Computed values

At the LDA level, the (110) surface of AlRhCo2 (Pmmm) (8.4 Å film) shows a net spin moment of 0.75 μB/atom.
According to PBEsol, the Co₃Ni (110) surface (P4/mmm) (6.9 Å thick film) has a net spin moment of 1.48 μB/atom.
At the PBEsol level, MnFe5 (P2/m) shows a net spin moment of 1.87 μB/atom.
According to PBE, the (001) surface of LaMnSi2 (Cmcm) (4.0 Å film) has a net spin moment of 0.90 μB/atom.
According to rSCAN, the TiVGe₄ (110) surface (F222) (8.6 Å thick film) has a net spin moment of 0.22 μB/atom.
According to PBE, a (110) surface slab of CoSi (slab thickness of about 10 Å) has a net spin moment of 0.20 μB/atom.
At the PBEsol level, the Ni₃Fe (100) surface (Pmmn) (8.0 Å thick film) shows a net spin moment of 1.17 μB/atom.
According to PBE, KGdOSe (R3m) has a net spin moment of 1.75 μB/atom.
According to LDA, a (110) surface slab of Fe (≈8 Å thick, Fe → Ru substitution at the outermost Fe sites) has a net spin moment of 1.29 μB/atom.
According to r²SCAN+rVV10, a two-dimensional structure of CrOCl has a net spin moment of 1.00 μB/atom.
At the PBE level, the CoPd (112̄0) surface (R3̄m) (8.0 Å thick film) shows a net spin moment of 1.16 μB/atom.
At the PBEsol level, the Fe₂Co₅ (100) surface (C2/m) (8.1 Å thick film) shows a net spin moment of 1.98 μB/atom.
According to LDA, the (10-10) surface of PdNi (R-3m) (5.4 Å film) has a net spin moment of 0.56 μB/atom.
At the PBEsol level, the CdMnSeTe (112̄0) surface (R3m) (6.5 Å thick film) (remark: not the ground state) shows a net spin moment of 1.25 μB/atom.
According to LDA, the RuNiCu₃ (110) surface (I4mm) (3.6 Å thick film) has a net spin moment of 0.16 μB/atom.
According to r²SCAN, Ru₂CoCuAl₂ (Cmmm) has a net spin moment of 0.33 μB/atom.
At the PBEsol level, the hcp Ni (0001) surface (10.0 Å thick film) shows a net spin moment of 0.63 μB/atom.
According to PBEsol, a (001) surface slab of NiCu₆ (slab thickness ca. 8 Å, Miller indices {311} in the underlying cubic lattice, Ru substitution at the outermost Cu positions) has a net spin moment of 0.20 μB/atom.
At the PBE level, a (311) surface slab of Pd (≈10 Å thick, Pd → Co substitution at the outermost Pd sites) shows a net spin moment of 0.73 μB/atom.
At the PBEsol level, the Fe₃C₂ (110) surface (I4/mmm) (8.0 Å thick film) shows a net spin moment of 0.71 μB/atom.
According to LDA+U, brucite-type H₂MnO₂ (remark: not the ground state) has a net spin moment of 1.00 μB/atom.
At the LDA level, the (100) surface of Fe2SeTe (Pmmn) (3.9 Å film) shows a net spin moment of 0.49 μB/atom.
According to PBE, a (101̄0) surface slab of MnBi (≈11 Å thick, Bi → As substitution at the outermost Bi sites) has a net spin moment of 1.79 μB/atom.
At the LDA level, the rutile VO₂ (001) surface (P4₂/mnm) (5.7 Å thick film) shows a net spin moment of 0.33 μB/atom.